Calculated properties

formula  symmetry  functional  remark  result
LiYPdSn  F-43m  DFT (PBEsol)  -  C44 69.30 GPa; νH 0.262; polycrystalline longitudinal elastic wave velocity vl 4.733 km s⁻¹; isotropic aggregate VS 2.689 km s⁻¹; Debye temperature ΘD from the average sound velocity 337.3 K
In2BP3  I-4m2  PET-OMat-S (machine-learned potential)  -  C44 45.29 GPa; νH 0.292; calculated Vickers hardness (empirical relation) 5.751 GPa; polycrystalline longitudinal elastic wave velocity vl 5.395 km s⁻¹; isotropic aggregate VS 2.922 km s⁻¹; Debye temperature ΘD from the average sound velocity 353.7 K
Au2CdSiTe4  I-42m  r2SCAN meta-GGA  -  C44 21.84 GPa; νH 0.360; polycrystalline longitudinal elastic wave velocity vl 3.245 km s⁻¹; isotropic aggregate VS 1.516 km s⁻¹; Debye temperature ΘD from the average sound velocity 162.0 K
scheelite SrWO4  -  r2SCAN meta-GGA  -  C44 34.85 GPa; maximum phonon frequency at Γ (simulation cell) 929.9 cm-1; νH 0.293; polycrystalline longitudinal elastic wave velocity vl 4.394 km s⁻¹; isotropic aggregate VS 2.377 km s⁻¹; Debye temperature ΘD from the average sound velocity 322.0 K
PdAuZn  I4mm  PET-OMAD-S (machine-learned potential)  -  C44 68.87 GPa; νH 0.390; polycrystalline longitudinal elastic wave velocity vl 3.886 km s⁻¹; isotropic aggregate VS 1.648 km s⁻¹; Debye temperature ΘD from the average sound velocity 225.8 K
YTiF6  Fm-3m  DFT (PBEsol)  -  C44 11.91 GPa; largest on-site spin moment 0.750 μ_B; νH 0.331
GaAl2As2Sb  I-4m2  PET-OMAD-S (machine-learned potential)  -  C44 42.48 GPa; νH 0.269; calculated Vickers hardness (empirical relation) 4.888 GPa; polycrystalline longitudinal elastic wave velocity vl 4.820 km s⁻¹; isotropic aggregate VS 2.711 km s⁻¹; Debye temperature ΘD from the average sound velocity 307.8 K
Ti6CSb2  P-62m  SevenNet-l3i5 (machine-learned potential)  -  C44 82.87 GPa; νH 0.335; polycrystalline longitudinal elastic wave velocity vl 5.844 km s⁻¹; isotropic aggregate VS 2.908 km s⁻¹; Debye temperature ΘD from the average sound velocity 383.0 K
Pd2Mg3  P-3m1  MACE-MPA-0 (machine-learned potential)  -  C44 28.80 GPa; νH 0.301; polycrystalline longitudinal elastic wave velocity vl 4.507 km s⁻¹; isotropic aggregate VS 2.406 km s⁻¹; Debye temperature ΘD from the average sound velocity 298.8 K
FrMnCl3  P63/mmc  DFT (PBEsol)  not the ground state  C44 3.86 GPa; largest on-site spin moment 4.426 μ_B; νH 0.300; polycrystalline longitudinal elastic wave velocity vl 2.402 km s⁻¹; isotropic aggregate VS 1.284 km s⁻¹; Debye temperature ΘD from the average sound velocity 139.8 K
ordered Mg0.5Zn0.5Se  P3m1  MACE-MPA-0 (machine-learned potential)  -  C44 16.54 GPa; νH 0.324; polycrystalline longitudinal elastic wave velocity vl 4.347 km s⁻¹; isotropic aggregate VS 2.220 km s⁻¹; Debye temperature ΘD from the average sound velocity 251.5 K
KF3  R-3m  PET-MAD-S 1.6 (machine-learned potential)  -  C44 8.45 GPa; νH 0.322; polycrystalline longitudinal elastic wave velocity vl 4.062 km s⁻¹; isotropic aggregate VS 2.082 km s⁻¹; Debye temperature ΘD from the average sound velocity 283.4 K
LiFeZr2O6  R3  Hartree-Fock  -  C44 69.85 GPa; largest on-site spin moment 4.616 μ_B; νH 0.278; polycrystalline longitudinal elastic wave velocity vl 7.402 km s⁻¹; isotropic aggregate VS 4.108 km s⁻¹; Debye temperature ΘD from the average sound velocity 598.6 K
NbV2Pd3  P4/mmm  MACE-MPA-0 (machine-learned potential)  -  C44 108.6 GPa; νH 0.318; polycrystalline longitudinal elastic wave velocity vl 5.514 km s⁻¹; isotropic aggregate VS 2.848 km s⁻¹; Debye temperature ΘD from the average sound velocity 385.7 K
MgHfZn4  P6/mmm  PET-OMAD-S (machine-learned potential)  -  C44 27.09 GPa; νH 0.251; polycrystalline longitudinal elastic wave velocity vl 4.146 km s⁻¹; isotropic aggregate VS 2.391 km s⁻¹; Debye temperature ΘD from the average sound velocity 311.8 K
NbNiCuIn  F-43m  BLYP  -  C44 65.11 GPa; νH 0.373; polycrystalline longitudinal elastic wave velocity vl 4.851 km s⁻¹; isotropic aggregate VS 2.182 km s⁻¹; Debye temperature ΘD from the average sound velocity 292.0 K
ZrMo5  P4/mmm  PET-OMat-S (machine-learned potential)  -  C44 71.22 GPa; νH 0.323; polycrystalline longitudinal elastic wave velocity vl 5.787 km s⁻¹; isotropic aggregate VS 2.957 km s⁻¹; Debye temperature ΘD from the average sound velocity 386.1 K
half-Heusler TiRhBi  -  DFT (PBEsol)  -  C44 43.51 GPa; νH 0.355; polycrystalline longitudinal elastic wave velocity vl 4.447 km s⁻¹; isotropic aggregate VS 2.108 km s⁻¹; Debye temperature ΘD from the average sound velocity 261.1 K
IrCo3Si4  R3  PET-OMAD-S (machine-learned potential)  -  C44 97.83 GPa; νH 0.315; polycrystalline longitudinal elastic wave velocity vl 6.420 km s⁻¹; isotropic aggregate VS 3.340 km s⁻¹; Debye temperature ΘD from the average sound velocity 496.1 K
ZrTiMoPd  F-43m  DFT (PBEsol)  -  C44 65.06 GPa; isotropically averaged Drude plasma energy 3.615 eV; ρ0λ averaged over transport directions 16.41 10⁻¹⁶ Ω m²; νH 0.323; polycrystalline longitudinal elastic wave velocity vl 5.581 km s⁻¹; isotropic aggregate VS 2.856 km s⁻¹
W4Nb7Mo  I4/mmm  SevenNet-l3i5 (machine-learned potential)  -  C44 37.28 GPa; νH 0.412; polycrystalline longitudinal elastic wave velocity vl 4.863 km s⁻¹; isotropic aggregate VS 1.877 km s⁻¹; Debye temperature ΘD from the average sound velocity 245.1 K
Mg2HgZn3Se6  P3m1  PET-OMat-S (machine-learned potential)  -  C44 17.02 GPa; νH 0.321; polycrystalline longitudinal elastic wave velocity vl 3.885 km s⁻¹; isotropic aggregate VS 1.994 km s⁻¹; Debye temperature ΘD from the average sound velocity 224.8 K
Al3SbAs2  I-4m2  PET-OMat-S (machine-learned potential)  -  C44 43.85 GPa; νH 0.260; calculated Vickers hardness (empirical relation) 5.193 GPa; polycrystalline longitudinal elastic wave velocity vl 5.280 km s⁻¹; isotropic aggregate VS 3.007 km s⁻¹; Debye temperature ΘD from the average sound velocity 337.4 K
Zr4AlC2As  P-6m2  PET-OMAD-S (machine-learned potential)  -  C44 103.4 GPa; νH 0.241; polycrystalline longitudinal elastic wave velocity vl 6.274 km s⁻¹; isotropic aggregate VS 3.665 km s⁻¹; Debye temperature ΘD from the average sound velocity 475.6 K